Computed values

RbCoF3 (Pm-3m) / BEEF-vdW / spin moment at the Co site: 2.57 μB [observed: RbCoF3 (phase not stated): ordered moment = 3 μB (for Co, 4.2 K)]
Co2SiO4 (Pnma) / revPBE / spin moment at the Co site: 2.48 μB [observed: ordered moment = 3.87 μB (single crystal, for Co, Co1 site (4a), neutron diffraction)]
stannite Cu2CoSnS4 / MS2 / spin moment at the Co site: 2.25 μB
L21 Co2FeGa / optB88-vdW / spin moment at the Co site: 1.21 μB / spin moment at the Fe site: 2.76 μB